First-principles data

[r2SCAN] Mo substituting for Cu at the (112)[1-10] symmetric tilt grain boundary in θ-CuAl2, 1.21 solute atoms per nm² (remark: not checked against measurements; may include another fault beside the boundary; a lower structure may exist): segregation energy from the same sort of site in bulk CuAl2 (negative if bound) (most stable site) = -1.16 eV